Crystal & Space group & Theory & Remark & RPBE energy of N$_2$ fragments coadsorbed on neighboring sites [eV] \\
\hline
Pr$_2$Co$_2$Al(1 1 $\bar{1}$) surface & C2/c & RPBE & on (11−1), nearest to Al and Co & -0.98 \\
Ta$_6$Ga$_2$Ge$_9$As(0 0 1) surface & C2 & RPBE & on (001), next to Ge and Ta & -0.95 \\
CaYNi$_4$Si$_4$(1 3 1) surface & Cmmm & RPBE & on (131), next to Ca, Ni, Si and Y & -0.26 \\
Fe$_2$Co$_2$NiAl$_5$(11$\bar{2}$0) surface & R$\bar{3}$m & RPBE & on (11−20), next to Al, Fe and Ni & -0.16 \\
Y$_3$Ru$_4$Al$_{12}$(10$\bar{1}$0) surface & P6$_3$/mmc & RPBE & on the YAl2 side of (10−10), next to Al, Ru and Y & -1.23 \\